Computed values

We ran r2SCAN+rVV10 on SiMe3(NMe2) adsorbed on bare Al(111) (coverage 0.91 per nm², intact) and found that its adsorption-induced work function change is -1.29 eV.
When the Si<sub>2</sub>H<sub>6</sub>/RuAl(110) adsorption system with a bare substrate (coverage 1.00 per nm², reacted: split into 2 × SiH (on Ru) and 4 × H (on Ru), 4 Si-H and 1 Si-Si bonds opened) is calculated with r2SCAN+rVV10, the adsorption-induced work function change is -0.16 eV.
We ran r2SCAN+rVV10 on Al(iPr)3 adsorbed on bare Cu(111) (0.67 intact molecules per nm²) and found that its adsorption-induced work function change is -0.57 eV.
We ran r2SCAN+rVV10 on CoCp2 adsorbed on bare Ti(0001) (0.84 intact molecules per nm²) (remark: partly dissociated, with a bond stretched by over 18%; may include a change of the slab's magnetic state; the slab's magnetism is unchecked; the slab's magnetism is probably much exaggerated) and found that its adsorption-induced work function change is -0.74 eV and its adsorbate spin magnetic moment from Hirshfeld partitioning (absolute value) is 0.34 μB.
We ran rev-vdW-DF2 on atomic Al adsorbed on Al/Sc-terminated Al3Sc(111) precovered with 9.5 C per nm² (slab cell with a surface area of 1.16 nm²) (remark: the surface itself rearranges; the layer rearranges into a lower form than its reference; may include a further rebuilding of the surface) and found that its work function change upon adsorption, ΔΦ is 0.05 eV and its highest harmonic vibrational frequency of the adsorbate is 235 cm^-1.
When Al(C2H5)(hfac) adsorbed on Al-terminated θ-CuAl2(001) (hfac: hexafluoroacetylacetonate) is calculated with rev-vdW-DF2, the adsorption-induced work function shift Δφ for a surface area of 1.83 nm² per adsorbate is 0.26 eV and the highest harmonic vibrational frequency of the adsorbate is 3092 cm^-1.